## VMo2 [Cmcm], neutral Mo-on-V antisite, 36-atom cell
DFT-r2SCAN results
mean outward NN displacement Δr around the defect: 0.013 Å
displacement d_max of the most displaced host atom: 0.018 Å

## Br1 Cl3 Cu1 Fe1 [P1, No. 1], neutral Fe_Cu defect, simulation box of 24 atoms
DFT-PBEsol results
mean outward NN displacement Δr around the defect: -0.011 Å
displacement d_max of the most displaced host atom: 0.069 Å